Simulation summary

magnesium cadmium zinc selenide Mg2CdZn2Se5 [Imm2], (010) facet by r2SCAN+rVV10 -> surface energy 0.53 J/m²
strontium zinc iridium oxide Sr4ZnIr3O12 [P-1] by time-dependent r2SCAN -> main peak of electron energy loss by TDDFT 32.0 eV
strontium iridium oxide Sr2IrO3 [Immm] by the bands' velocities (r2SCAN, with PBEsol's spin-orbit correction) -> plasma energy in r2SCAN, with any correction for spin-orbit coupling 3.10 eV
ordered chalcopyrite ZnSnP2 (116) surface by r2SCAN+rVV10 -> surface energy 1.05 J/m²